one-shot HSE06 on r2SCAN+rVV10 orbitals and geometries predicts that a free-standing ZrO2 slab (parent phase: tetragonal P42/nmc, orientation: (100), cation layers: 8) (each surface loses 1 O per 37 Å² cell and gains 2 F per O lost, hkl referred to a 3.6 × 3.6 × 5.2 Å cell) (remark: not checked against measurements; it may have no barrier to the lower form; only metastable; the k-mesh can miss a band edge) has an average bulk-based EA of the two surfaces of 3.21 eV.
HSE06 on r2SCAN+rVV10 geometries predicts that an unsupported 6-cation-layer Hf0.5Zr0.5O2 (100) slab cleaved from the centrosymmetric orthorhombic Pbcn phase (Miller indices referred to a 4.9 × 5.7 × 5.2 Å cell, alternating Hf and Zr planes, under +3% biaxial strain, clean surfaces) (remark: not checked against measurements; the k-mesh can miss a band edge) has an average bulk-based EA of the two surfaces of 2.92 eV.
HSE06 on r2SCAN+rVV10 geometries gives an unsupported (110) slab of rutile TiO2 (space group P42/mnm) containing 4 cation layers (unpassivated) (remark: not checked against measurements; the k-mesh can miss a band edge) an average bulk-based EA of the two surfaces of 4.83 eV.
one-shot HSE06 on r2SCAN+rVV10 orbitals and geometries predicts that a vacuum-separated HfO2 (111) slab containing 5 cation planes and constructed from the non-centrosymmetric orthorhombic structure (space group Pca2_1) (top and bottom surfaces each with 1 adsorbed HCl per 45 Å² cell, polar direction c) (remark: not checked against measurements; sensitive to the arrangement of H; the k-mesh can miss a band edge) has an electron affinity from the bulk CBM at the positive polar surface of 1.39 eV and an EA (bulk band edge, negative polar face) of 3.75 eV.